When Pd5Ga2Al [Pbam] is calculated with DFT (r2SCAN), the E_f is -0.70 eV/atom.
We ran DFT (r2SCAN) on Y2Pd2Si3 [Cmcm, No. 63] and found that its E_f is -0.96 eV/atom.
When C8H8N2O2 [P-1, No. 2] is calculated with r²SCAN+rVV10, the E_f is -0.30 eV/atom.
We ran r²SCAN+rVV10 on CuGa2Te3I [Cm, No. 8] and found that its E_f is -0.37 eV/atom.
We ran r²SCAN+rVV10 on La4InCl5 [C2/m, No. 12] and found that its E_f is -1.97 eV/atom.
We ran DFT (r2SCAN) on PuAm4O10 [I4/mmm] and found that its E_f is -3.19 eV/atom.
We ran DFT (r2SCAN) on Co5SiB2 [I4/mcm, No. 140] and found that its E_f is -0.25 eV/atom.
We ran DFT (r2SCAN) on Ba7In2P2 [Cmmm] and found that its E_f is -0.74 eV/atom.
When Nb4Mo3Cr [P4/mmm, No. 123] is calculated with DFT (r2SCAN), the E_f is -0.04 eV/atom.
When TiCrGaC [P-3m1, No. 164] is calculated with DFT (r2SCAN), the E_f is -0.46 eV/atom.
We ran DFT (r2SCAN) on CaIn6Sn [P4/mmm, No. 123] and found that its E_f is -0.16 eV/atom.
We ran DFT (r2SCAN) on Nb3Au [Cmmm, No. 65] and found that its E_f is -0.11 eV/atom.
When Mg4Zn3In [P4/mmm, No. 123] is calculated with DFT (r2SCAN), the E_f is -0.06 eV/atom.
We ran r²SCAN+U on Rb4LiPu3O12 [I4/m] and found that its E_f is -2.43 eV/atom.
We ran r²SCAN+rVV10 on ordered Cs0.5Rb0.5CdSb [P-3m1, No. 164] and found that its E_f is -0.51 eV/atom.
We ran r²SCAN+U+rVV10 on CsCdVBr6 [C2, No. 5] and found that its E_f is -1.25 eV/atom.